CsLiTeBr4Cl2 [C2], at 4 GPa | GLLB-SC | average electron effective mass: 1.01 m_e
Zr2AuAl3 [R-3m] | PET-OMat-S (machine-learned potential) | lowest optical phonon frequency at Γ (imaginary shown as negative): 93.24 cm⁻¹
VHfTaS6 [R-3], R-3 order with 100% unlike pairs | rev-vdW-DF2 | magnetic moment per atom: 0.21 Bohr magnetons per atom
BaLaNiSbO6 [Cm], at 8 GPa | HSE06 | maximum distance from Sb to its first-shell neighbors: 1.977 Å | relative volume change: -4.733 %